At the r²SCAN level, F on O's site in amorphous InGaZnO4 (cooled at 270 K/ps) (at an O site originally bonded to Ga at 1.88 Å, In at 2.08 Å, Zn at 2.28 Å, In at 2.36 Å) (remark: a learned potential made the glass; not checked against measurements; one site in one model) shows an energy of the oxygen vacancy filling reaction with half a molecule of F2 (defect charge 0 unfilled and +1 filled, Fermi level at the conduction band minimum, negative if favoured) of -4.13 eV and an energy of the oxygen vacancy filling reaction with half a molecule of F2 (defect charge +2 unfilled and +1 filled, Fermi level at the conduction band minimum, negative if favoured) of -4.31 eV.